Simulation summary

Compound, Space group, Functional, Result
Sn2Pd3Na, P6mm, r2SCAN, plasma energy 4.29 eV; r.m.s. Fermi speed 5.00 ×10⁵ m/s; ρ0λ product 17.3 ×10⁻¹⁶ Ω m²; min. plasma freq. 3.07 eV; Drude plasma energy (maximum over directions) 6.03 eV; ρλ along the most favorable axis 11.1 ×10⁻¹⁶ Ω m²
AlPO4, P6222, r2SCAN, electron band mass 0.55 m_e
ZnIr2Mg3Y3, P-62m, r2SCAN, average atomic basin volume of yttrium from Bader analysis 16.4 Å3; average atomic basin volume of magnesium from Bader analysis 7.5 Å3; average atomic basin volume of iridium from Bader analysis 38.9 Å3; average atomic basin volume of zinc from Bader analysis 39.2 Å3
Cu2Pd5Cr, Pbam, r2SCAN, formation energy per atom -0.12 eV/atom
CaLa2NbO6, R-3, HSE06, computed band gap 1.76 eV
TaBaF7, P2_1/m, r²SCAN shifted to the HSE06 gap, principal refractive index at 589 nm (10° from a) 1.56; refractive index n along [010] at λ = 589 nm 1.56; refractive index at 589 nm nearly normal to the ab plane 1.57
Sr2CoZnN, P4/mmm, r2SCAN, reflectivity for light of wavelength 450 nm 43 %; reflectivity for light of wavelength 550 nm 38 %; reflectivity for light of wavelength 633 nm 40 %; reflectivity for light of wavelength 650 nm 40 %
ordered MgIn0.5Al0.5, Pmmm, r2SCAN, interband contribution to ε2 at 3 eV 7.5; interband contribution to ε2 at 5 eV 1.2